First-principles data

## amorphous indium gallium zinc oxide with an atomic ratio of In:Ga:Zn = 1:3:2, O atom (of a hydroxyl; neighbours Zn at 1.95 Å (which has 5 O), In at 2.10 Å (6 O); H at 0.983 Å; 0.98 Å from the defect) at interstitial H (charge +1; as a hydroxyl; nearest metals Zn at 2.3 Å, In at 2.6 Å, Ga at 2.8 Å, Zn at 2.9 Å and Ga at 2.9 Å), convolved with a 1 eV broadening function, energies calibrated on the observed peak of ZnO
LAK with a full core hole on r2SCAN geometries results
remark: such values missed their lab check; a learned potential made the glass; includes a lasting rearrangement of the glass
O K-edge XANES onset energy at σ = 0.25 Mb: 533.54 eV
O K-edge absorption centroid position in the 528–548 eV window: 539.40 eV
energy of the absorption maximum in the single-peaked O K-edge spectrum: 538.9 eV

## amorphous indium gallium zinc oxide with an atomic ratio of In:Ga:Zn = 1:2:1, O atom (neighbours Ga at 1.87 Å (which has 4 O), Zn at 2.08 Å (4 O), In at 2.18 Å (6 O), In at 2.40 Å (6 O); 2.6 Å from the defect) at an O vacancy (charge +2; the missing O was bonded to 1 In and 2 Ga; nearest metals In at 2.4 Å, Ga at 2.4 Å, Zn at 2.7 Å, Zn at 2.8 Å and Zn at 3.0 Å), convolved with a 1 eV broadening function, energies calibrated on the observed peak of ZnO
r2SCAN with a full core hole results
remark: such values missed their lab check; a learned potential made the glass
O K-edge XANES onset energy at σ = 0.25 Mb: 532.14 eV
O K-edge absorption centroid position in the 528–548 eV window: 538.16 eV
O K-edge XAS peak position (1st of 2 peaks): 534.3 eV
hν at the 2nd of 2 O K-edge absorption maxima: 537.8 eV

## non-crystalline In-Ga oxide of metal composition In:Ga = 2:1, O atom (neighbours Ga at 1.90 Å (which has 5 O), Ga at 2.01 Å (5 O), In at 2.10 Å (6 O), In at 2.33 Å (6 O)), quenched structure 8, no defects, broadening of 1 eV, energy axis shifted so the ZnO peak matches experiment
r2SCAN with a full core hole results
remark: such values missed their lab check; a learned potential made the glass
O K-edge XANES onset energy at σ = 0.25 Mb: 532.51 eV
O K-edge absorption centroid position in the 528–548 eV window: 538.75 eV
O K-edge XAS peak position (1st of 2 peaks): 534.7 eV
hν at the 2nd of 2 O K-edge absorption maxima: 541.1 eV

## amorphous In-Zn oxide (In:Zn = 1:3), O atom (neighbours Zn at 1.95 Å (which has 4 O), In at 2.09 Å (5 O), In at 2.16 Å (6 O), In at 2.32 Å (6 O)), defect-free, quenched sample 7, 1 eV broadening, energy scale calibrated to ZnO's measured peak
r2SCAN with a full core hole results
remark: such values missed their lab check; a learned potential made the glass
O K-edge XANES onset energy at σ = 0.25 Mb: 531.57 eV
O K-edge absorption centroid position in the 528–548 eV window: 538.53 eV
O K-edge XAS peak position (1st of 4 peaks): 532.8 eV
hν at the 2nd of 4 O K-edge absorption maxima: 534.3 eV
energy position of peak 3 of 4 in the O K-edge absorption spectrum: 537.1 eV
O K-edge XAS peak position (4th of 4 peaks): 540.0 eV

## amorphous indium gallium zinc oxide with an atomic ratio of In:Ga:Zn = 1:1:2, O atom (neighbours Ga at 1.82 Å (which has 4 O), Zn at 1.95 Å (4 O), In at 2.11 Å (5 O)), quenched structure 5, no defects, broadening of 1 eV, energy axis shifted so the ZnO peak matches experiment
LAK with a full core hole on r2SCAN geometries results
remark: such values missed their lab check; a learned potential made the glass
O K-edge XANES onset energy at σ = 0.25 Mb: 531.78 eV
O K-edge absorption centroid position in the 528–548 eV window: 538.59 eV
O K-edge XAS peak position (1st of 3 peaks): 534.9 eV
hν at the 2nd of 3 O K-edge absorption maxima: 536.8 eV
energy position of peak 3 of 3 in the O K-edge absorption spectrum: 545.3 eV

## amorphous InGaZnO4 (cooled at 270 K/ps), O atom (neighbours Ga at 1.83 Å (which has 4 O), Zn at 1.89 Å (4 O), Ga at 1.92 Å (5 O)), defect-free, quenched sample 8, 1 eV broadening, energy scale calibrated to ZnO's measured peak
LAK with a full core hole on r2SCAN geometries results
remark: such values missed their lab check; a learned potential made the glass
O K-edge XANES onset energy at σ = 0.25 Mb: 532.43 eV
O K-edge absorption centroid position in the 528–548 eV window: 538.86 eV
O K-edge XAS peak position (1st of 3 peaks): 534.9 eV
hν at the 2nd of 3 O K-edge absorption maxima: 540.2 eV
energy position of peak 3 of 3 in the O K-edge absorption spectrum: 544.5 eV

## amorphous In-Ga-Zn oxide (In:Ga:Zn = 5:1:6), hydroxyl's O at interstitial H (charge +1)
r2SCAN with a full core hole results
remark: such values missed their lab check; a learned potential made the glass; some sites aren't minima in HSE06; some sites include a lasting rearrangement of the glass
photon energy at which the O K-edge absorption cross-section rises to 0.25 Mb (mean of 30 sites, 1 eV broadening, calibrated on the experimental ZnO peak): 533.25 eV
minimum O K-edge absorption onset over 30 sites (cross-section threshold 0.25 Mb, 1 eV broadening, calibrated to the measured ZnO peak): 532.50 eV
highest O K-edge XAS onset energy among 30 sites (at a cross section of 0.25 Mb, broadened by 1 eV, aligned to the experimental ZnO peak): 533.92 eV
1σ(E_onset) for O K-edge absorption over 30 sites: 0.41 eV
O K-edge XANES onset at 0.25 Mb (mean of the 11 sites with 2 In and 1 Zn nearest neighbours, broadened by 1 eV, energy scale aligned to the measured ZnO peak): 533.16 eV
⟨E_onset⟩ of the O K edge (mean of 7 sites coordinated to 3 In, σ_abs = 0.25 Mb, broadening 1 eV, aligned to exp. ZnO peak): 533.24 eV

## amorphous indium gallium zinc oxide with an atomic ratio of In:Ga:Zn = 1:4:1, O atom (neighbours Ga at 1.90 Å (which has 6 O), Ga at 2.00 Å (6 O), In at 2.14 Å (5 O)), quenched structure 2, no defects, broadening of 1 eV, energy axis shifted so the ZnO peak matches experiment
LAK with a full core hole on r2SCAN geometries results
remark: such values missed their lab check; a learned potential made the glass
O K-edge XANES onset energy at σ = 0.25 Mb: 531.96 eV
O K-edge absorption centroid position in the 528–548 eV window: 538.85 eV
O K-edge XAS peak position (1st of 3 peaks): 534.9 eV
hν at the 2nd of 3 O K-edge absorption maxima: 539.3 eV
energy position of peak 3 of 3 in the O K-edge absorption spectrum: 544.8 eV

## non-crystalline In-Ga oxide of metal composition In:Ga = 1:2, O atom (neighbours Ga at 1.95 Å (which has 5 O), In at 2.10 Å (6 O), In at 2.11 Å (6 O); 3.62 Å from the defect) at an O vacancy (charge 0; the missing O was bonded to 2 In and 1 Ga; nearest metals Ga at 1.6 Å, In at 1.9 Å, In at 2.4 Å, Ga at 3.0 Å and Ga at 3.4 Å), convolved with a 1 eV broadening function, energies calibrated on the observed peak of ZnO
LAK with a full core hole on r2SCAN geometries results
remark: such values missed their lab check; a learned potential made the glass
O K-edge XANES onset energy at σ = 0.25 Mb: 531.53 eV
O K-edge absorption centroid position in the 528–548 eV window: 538.31 eV
O K-edge XAS peak position (1st of 4 peaks): 533.4 eV
hν at the 2nd of 4 O K-edge absorption maxima: 537.8 eV
energy position of peak 3 of 4 in the O K-edge absorption spectrum: 540.4 eV
O K-edge XAS peak position (4th of 4 peaks): 545.0 eV

## amorphous In-Ga oxide (In:Ga = 3:1), O atom (of those within 4 Å) whose 1s level changes most at an O vacancy (charge 0)
LAK with a full core hole on r2SCAN geometries results
remark: such values missed their lab check; a learned potential made the glass; some sites may ionize in a larger cell; some sites aren't minima in HSE06; some sites include a lasting rearrangement of the glass
O K-edge XANES onset at 0.25 Mb (mean of the 3 sites with 3 In and 1 Ga nearest neighbours, broadened by 1 eV, energy scale aligned to the measured ZnO peak): 531.67 eV
⟨E_onset⟩ of the O K edge (mean of 5 sites coordinated to 4 In, σ_abs = 0.25 Mb, broadening 1 eV, aligned to exp. ZnO peak): 531.13 eV
O K-edge XANES onset at 0.25 Mb (mean of the 3 sites with 1 In and 2 Ga nearest neighbours, broadened by 1 eV, energy scale aligned to the measured ZnO peak): 531.81 eV
O K-edge XAS centroid (528–548 eV, 1 eV broadening, calibrated to the measured ZnO peak, averaged over 28 sites): 538.31 eV
centre of gravity of the oxygen K-edge X-ray absorption from 528 to 548 eV, with 1 eV broadening and the energy scale set by the measured ZnO peak, smallest of 28 site values: 537.62 eV

## non-crystalline In-Zn oxide of metal composition In:Zn = 5:1, O atom (neighbours In at 2.07 Å (which has 5 O), In at 2.10 Å (5 O), In at 2.12 Å (6 O), Zn at 2.19 Å (4 O)), quenched structure 4, no defects, broadening of 1 eV, energy axis shifted so the ZnO peak matches experiment
LAK with a full core hole on r2SCAN geometries results
remark: such values missed their lab check; a learned potential made the glass
O K-edge XANES onset energy at σ = 0.25 Mb: 531.79 eV
O K-edge absorption centroid position in the 528–548 eV window: 538.58 eV
O K-edge XAS peak position (1st of 2 peaks): 533.7 eV
hν at the 2nd of 2 O K-edge absorption maxima: 539.3 eV

## non-crystalline In-Zn oxide of metal composition In:Zn = 1:2, O atom (neighbours Zn at 1.88 Å (which has 3 O), In at 2.16 Å (5 O), In at 2.23 Å (6 O), In at 2.51 Å (6 O); 2.62 Å from the defect) at an O vacancy (charge +2; the missing O was bonded to 2 In and 2 Zn; nearest metals In at 2.2 Å, Zn at 2.3 Å, Zn at 2.4 Å, In at 2.6 Å and Zn at 3.4 Å), convolved with a 1 eV broadening function, energies calibrated on the observed peak of ZnO
r2SCAN with a full core hole results
remark: such values missed their lab check; a learned potential made the glass; includes a lasting rearrangement of the glass
O K-edge XANES onset energy at σ = 0.25 Mb: 530.96 eV
O K-edge absorption centroid position in the 528–548 eV window: 538.40 eV
O K-edge XAS peak position (1st of 3 peaks): 533.1 eV
hν at the 2nd of 3 O K-edge absorption maxima: 537.6 eV
energy position of peak 3 of 3 in the O K-edge absorption spectrum: 539.1 eV

## non-crystalline Ga-Zn oxide of metal composition Ga:Zn = 1:2, O atom (neighbours Ga at 1.93 Å (which has 4 O), Ga at 1.97 Å (4 O), Zn at 2.05 Å (4 O), Ga at 2.08 Å (4 O); 2.69 Å from the defect) at an O vacancy (charge +2; the missing O was bonded to 2 Ga and 2 Zn; nearest metals Ga at 2.1 Å, Zn at 2.4 Å, Zn at 2.8 Å, Ga at 3.0 Å and Zn at 3.4 Å), convolved with a 1 eV broadening function, energies calibrated on the observed peak of ZnO
LAK with a full core hole on r2SCAN geometries results
remark: such values missed their lab check; a learned potential made the glass; includes a lasting rearrangement of the glass
O K-edge XANES onset energy at σ = 0.25 Mb: 532.95 eV
O K-edge absorption centroid position in the 528–548 eV window: 538.46 eV
O K-edge XAS peak position (1st of 3 peaks): 534.7 eV
hν at the 2nd of 3 O K-edge absorption maxima: 537.2 eV
energy position of peak 3 of 3 in the O K-edge absorption spectrum: 545.8 eV

## amorphous indium gallium zinc oxide with an atomic ratio of In:Ga:Zn = 3:2:1, O atom (neighbours Ga at 1.86 Å (which has 4 O), Ga at 1.98 Å (5 O), In at 2.18 Å (6 O), In at 2.26 Å (5 O); 3.97 Å from the defect) at an O vacancy (charge 0; the missing O was bonded to 2 In and 1 Ga; nearest metals In at 1.7 Å, In at 1.9 Å, Ga at 2.6 Å, Ga at 3.1 Å and Ga at 3.4 Å), convolved with a 1 eV broadening function, energies calibrated on the observed peak of ZnO
r2SCAN with half a core hole results
remark: such values missed their lab check; a learned potential made the glass
O K-edge XANES onset energy at σ = 0.25 Mb: 532.57 eV
O K-edge absorption centroid position in the 528–548 eV window: 539.14 eV
O K-edge XAS peak position (1st of 4 peaks): 535.1 eV
hν at the 2nd of 4 O K-edge absorption maxima: 538.6 eV
energy position of peak 3 of 4 in the O K-edge absorption spectrum: 540.1 eV
O K-edge XAS peak position (4th of 4 peaks): 541.6 eV

## amorphous indium gallium zinc oxide with an atomic ratio of In:Ga:Zn = 10:1:1, O atom (neighbours Ga at 1.94 Å (which has 5 O), In at 2.06 Å (5 O), In at 2.11 Å (6 O)), defect-free, quenched sample 4, rearranged to a lower-energy structure, broadened by 1 eV, energy axis aligned to the experimental ZnO peak
LAK with a full core hole on r2SCAN geometries results
remark: such values missed their lab check; a learned potential made the glass
O K-edge XANES onset energy at σ = 0.25 Mb: 531.16 eV
O K-edge absorption centroid position in the 528–548 eV window: 538.42 eV
O K-edge XAS peak position (1st of 2 peaks): 534.3 eV
hν at the 2nd of 2 O K-edge absorption maxima: 540.1 eV

## amorphous Ga-Zn oxide (Ga:Zn = 5:1), O atom (neighbours Ga at 1.81 Å (which has 4 O), Ga at 1.83 Å (4 O), Ga at 2.23 Å (5 O)), defect-free, quenched sample 6, 1 eV broadening, energy scale calibrated to ZnO's measured peak
r2SCAN with half a core hole results
remark: such values missed their lab check; a learned potential made the glass
O K-edge XANES onset energy at σ = 0.25 Mb: 532.43 eV
O K-edge absorption centroid position in the 528–548 eV window: 539.01 eV
O K-edge XAS peak position (1st of 4 peaks): 536.0 eV
hν at the 2nd of 4 O K-edge absorption maxima: 538.0 eV
energy position of peak 3 of 4 in the O K-edge absorption spectrum: 540.7 eV
O K-edge XAS peak position (4th of 4 peaks): 545.6 eV

## amorphous Ga-Zn oxide (Ga:Zn = 2:1), O atom (neighbours Ga at 1.89 Å (which has 3 O), Ga at 1.89 Å (4 O), Zn at 1.95 Å (4 O); 3.06 Å from the defect) at an O vacancy (charge 0; the missing O was bonded to 3 Ga; nearest metals Ga at 1.3 Å, Ga at 1.8 Å, Ga at 2.9 Å, Zn at 3.4 Å and Ga at 3.5 Å), 1 eV broadening, energy scale calibrated to ZnO's measured peak
r2SCAN with half a core hole results
remark: such values missed their lab check; a learned potential made the glass; includes a lasting rearrangement of the glass
O K-edge XANES onset energy at σ = 0.25 Mb: 532.49 eV
O K-edge absorption centroid position in the 528–548 eV window: 539.26 eV
O K-edge XAS peak position (1st of 4 peaks): 534.5 eV
hν at the 2nd of 4 O K-edge absorption maxima: 539.2 eV
energy position of peak 3 of 4 in the O K-edge absorption spectrum: 543.5 eV
O K-edge XAS peak position (4th of 4 peaks): 546.1 eV

## amorphous In-Ga oxide (In:Ga = 1:5), O atom (neighbours Ga at 1.88 Å (which has 5 O), Ga at 1.92 Å (5 O), Ga at 1.92 Å (5 O)), defect-free, quenched sample 7, 1 eV broadening, energy scale calibrated to ZnO's measured peak
r2SCAN with half a core hole results
remark: such values missed their lab check; a learned potential made the glass
O K-edge XANES onset energy at σ = 0.25 Mb: 533.34 eV
O K-edge absorption centroid position in the 528–548 eV window: 539.53 eV
O K-edge XAS peak position (1st of 3 peaks): 535.2 eV
hν at the 2nd of 3 O K-edge absorption maxima: 539.0 eV
energy position of peak 3 of 3 in the O K-edge absorption spectrum: 543.8 eV

## amorphous In-Ga-Zn oxide (In:Ga:Zn = 2:1:1), O atom (neighbours Ga at 1.82 Å (which has 4 O), Zn at 1.92 Å (4 O), In at 2.06 Å (5 O)), defect-free, quenched sample 7, 1 eV broadening, energy scale calibrated to ZnO's measured peak
r2SCAN with a full core hole results
remark: such values missed their lab check; a learned potential made the glass
O K-edge XANES onset energy at σ = 0.25 Mb: 532.26 eV
O K-edge absorption centroid position in the 528–548 eV window: 538.64 eV
O K-edge XAS peak position (1st of 4 peaks): 534.5 eV
hν at the 2nd of 4 O K-edge absorption maxima: 536.5 eV
energy position of peak 3 of 4 in the O K-edge absorption spectrum: 539.5 eV
O K-edge XAS peak position (4th of 4 peaks): 544.2 eV

## non-crystalline In-Zn oxide of metal composition In:Zn = 2:1, O atom (neighbours Zn at 2.06 Å (which has 4 O), In at 2.17 Å (5 O), In at 2.18 Å (6 O), In at 2.18 Å (5 O); 3.25 Å from the defect) at an O vacancy (charge 0; the missing O was bonded to 3 In and 1 Zn; nearest metals In at 1.6 Å, Zn at 1.8 Å, In at 2.0 Å, In at 2.9 Å and In at 3.7 Å), convolved with a 1 eV broadening function, energies calibrated on the observed peak of ZnO
r2SCAN with half a core hole results
remark: such values missed their lab check; a learned potential made the glass; includes a lasting rearrangement of the glass
O K-edge XANES onset energy at σ = 0.25 Mb: 531.10 eV
O K-edge absorption centroid position in the 528–548 eV window: 538.30 eV
O K-edge XAS peak position (1st of 2 peaks): 534.2 eV
hν at the 2nd of 2 O K-edge absorption maxima: 538.4 eV

## amorphous indium gallium zinc oxide with an atomic ratio of In:Ga:Zn = 1:3:6, O atom (neighbours Zn at 1.95 Å (which has 4 O), Zn at 1.97 Å (4 O), In at 2.14 Å (5 O), In at 2.28 Å (4 O); 3.15 Å from the defect) at an O vacancy (charge 0; the missing O was bonded to 3 In and 1 Zn; nearest metals In at 2.0 Å, Zn at 2.4 Å, In at 2.5 Å, In at 2.5 Å and In at 3.0 Å), convolved with a 1 eV broadening function, energies calibrated on the observed peak of ZnO
r2SCAN with a full core hole results
remark: such values missed their lab check; a learned potential made the glass; it may ionize in a larger cell
O K-edge XANES onset energy at σ = 0.25 Mb: 531.07 eV
O K-edge absorption centroid position in the 528–548 eV window: 538.16 eV
O K-edge XAS peak position (1st of 3 peaks): 533.7 eV
hν at the 2nd of 3 O K-edge absorption maxima: 537.3 eV
energy position of peak 3 of 3 in the O K-edge absorption spectrum: 546.6 eV

## non-crystalline In-Zn oxide of metal composition In:Zn = 1:1, O atom (neighbours In at 2.05 Å (which has 4 O), In at 2.06 Å (5 O), In at 2.15 Å (6 O); 3.3 Å from the defect) at an O vacancy (charge +2; the missing O was bonded to 4 In; nearest metals In at 2.3 Å, In at 2.5 Å, In at 2.7 Å, In at 2.8 Å and Zn at 3.1 Å), convolved with a 1 eV broadening function, energies calibrated on the observed peak of ZnO
r2SCAN with half a core hole results
remark: such values missed their lab check; a learned potential made the glass; includes a lasting rearrangement of the glass
O K-edge XANES onset energy at σ = 0.25 Mb: 530.72 eV
O K-edge absorption centroid position in the 528–548 eV window: 538.18 eV
O K-edge XAS peak position (1st of 2 peaks): 533.1 eV
hν at the 2nd of 2 O K-edge absorption maxima: 539.5 eV

## non-crystalline In-Zn oxide of metal composition In:Zn = 1:5, O atom (neighbours Zn at 1.96 Å (which has 4 O), Zn at 2.00 Å (5 O), In at 2.16 Å (6 O), In at 2.18 Å (6 O)), quenched structure 1, no defects, broadening of 1 eV, energy axis shifted so the ZnO peak matches experiment
r2SCAN with half a core hole results
remark: such values missed their lab check; a learned potential made the glass
O K-edge XANES onset energy at σ = 0.25 Mb: 531.44 eV
O K-edge absorption centroid position in the 528–548 eV window: 538.90 eV
O K-edge XAS peak position (1st of 2 peaks): 534.7 eV
hν at the 2nd of 2 O K-edge absorption maxima: 539.1 eV

## amorphous indium gallium zinc oxide with an atomic ratio of In:Ga:Zn = 4:2:3, O atom (neighbours Ga at 1.85 Å (which has 4 O), Ga at 1.86 Å (4 O), In at 2.19 Å (6 O)), quenched structure 5, no defects, broadening of 1 eV, energy axis shifted so the ZnO peak matches experiment
LAK with a full core hole on r2SCAN geometries results
remark: such values missed their lab check; a learned potential made the glass
O K-edge XANES onset energy at σ = 0.25 Mb: 532.62 eV
O K-edge absorption centroid position in the 528–548 eV window: 538.61 eV
O K-edge XAS peak position (1st of 3 peaks): 534.3 eV
hν at the 2nd of 3 O K-edge absorption maxima: 535.9 eV
energy position of peak 3 of 3 in the O K-edge absorption spectrum: 538.9 eV